- SiO2(101) (α-cristobalite, 4.9 single silanols/nm²), band of the antisymmetric Ti-O stretch of O bonded to C and Ti (mixed with the O-C stretch of CH3 bonded to O; one mode per cell) at the reacting site after the step Hf-O-H* + Ti(OMe)4 → Hf-O-Ti(OMe)3* + MeOH (earlier: HfCl4 binds at O-H and loses Cl as HCl, then H2O replaces the grafted group's Cl with OH, releasing HCl (three times)), supercell cross-section 1.6 nm²: rev-vdW-DF2 (remark: not checked against measurements; the product may have lower forms) per-cell infrared absorption intensity for light polarized normal to the surface 36 km/mol